| formula | system | theory | remark | intrinsic-atomic-orbital (IAO) charge of Si (ground state) [e] |
|---|---|---|---|---|
| nitrided SiO2 on Si(001) | Si atom (bonded to 2 O at 1.63 to 1.64 Å and 2 N at 1.79 Å; 2.8 Å into the amorphous SiO2 from the interface) in a stack | DFT-HSE06 | one small model of the interface | 1.65 |